First-principles data

| compound | symmetry | case | method | remark | result |
|---|---|---|---|---|---|
| NiFe3Si2 | No. 38 | - | r2SCAN meta-GGA | - | density of states within about 0.2 eV of the Fermi level 0.426 states/eV per atom; spin polarisation near the Fermi level -19.60 %; largest spin moment on one atom 2.239 μB |
| MnCrTe2 | No. 164 | (10-10) surface plane, 10.6 Å thick | DFT (PBEsol) | - | density of states within about 0.2 eV of the Fermi level 0.569 states/eV per atom; spin polarisation near the Fermi level -1.05 %; largest spin moment on one atom 3.772 μB |
| Al5Ni | No. 10 | (0 0 1) surface plane, 19.4 Å thick | DFT (PBEsol) | doubtful: the cells may differ in a second way, such as a distortion that only some of them made, so their differences needn't come from the stated change | density of states within about 0.2 eV of the Fermi level 0.392 states/eV per atom |
| MoGe | No. 198 | - | DFT (PBEsol) | - | density of states within about 0.2 eV of the Fermi level 0.752 states/eV per atom |